Crystal, Space group, Functional, Remark, Computed lowest direct band-to-band transition energy minus band gap in DD-RSH-CAM [eV]
Cu3VO4, I-42m, DD-RSH-CAM with spin-orbit coupling, -, 0.24
BaMg2O3, Immm, DD-RSH-CAM with spin-orbit coupling, -, 0.18
ilmenite-type MgSnO3, R-3, DD-RSH-CAM with spin-orbit coupling, -, 0.22
Al5Sb3Te3, Pmm2, DD-RSH-CAM with spin-orbit coupling, -, 0.06
Ba3(BO3)As, P63/mmc, DD-RSH-CAM with spin-orbit coupling, -, 0.21
Mg3Se2S, Cc, DD-RSH-CAM with spin-orbit coupling, -, 0.00
CIF3, Cmce, DD-RSH-CAM with spin-orbit coupling, -, 0.15
orthorhombic MgGeN2, -, DD-RSH-CAM with spin-orbit coupling, -, 0.00
K6HgS4, P63mc, DD-RSH-CAM with spin-orbit coupling, -, 0.00
KAg2TaSe4, Ama2, DD-RSH-CAM with spin-orbit coupling, -, 0.00
orthorhombic ZnGeN2, Pna21, DD-RSH-CAM with spin-orbit coupling, -, 0.00
triclinic CaGe2O5, -, DD-RSH-CAM with spin-orbit coupling, -, 0.04
MoTeSe, Pnma, DD-RSH-CAM with spin-orbit coupling, -, 0.10
BaSm5Al3Si9ON20, P1, DD-RSH-CAM, 4f levels left out, 0.40
Al2GeS, I-42d, DD-RSH-CAM with spin-orbit coupling, -, 0.37
Zn2V2O7, P-1, DD-RSH-CAM with spin-orbit coupling, -, 0.12
Ge2As2Se5, P-3m1, DD-RSH-CAM with spin-orbit coupling, -, 0.00
matlockite PbClF, -, DD-RSH-CAM with spin-orbit coupling, -, 0.12
Zn2SiS4, I-42m, DD-RSH-CAM with spin-orbit coupling, -, 0.26
Ba2Zr7O16, R-3, DD-RSH-CAM with spin-orbit coupling, -, 0.24
Ba2In2O5, Ima2, DD-RSH-CAM with spin-orbit coupling, -, 0.00
SrSn3S4, Pm, DD-RSH-CAM with spin-orbit coupling, -, 0.09
Zn3(AsO4)2, P21/c, DD-RSH-CAM with spin-orbit coupling, -, 0.21
MoSb2O6, P-1, DD-RSH-CAM with spin-orbit coupling, -, 0.00